We ran rev-vdW-DF2 on NH₂ on NH-precovered Mo(321) (14.4 NH/nm²) (in-plane cell area 1.11 nm²) (remark: the search may have missed a lower arrangement of the layer) and found that its shortest N–Mo bond length between adsorbate and surface is 2.12 Å and its adsorbate N–H bond length is 1.02 Å.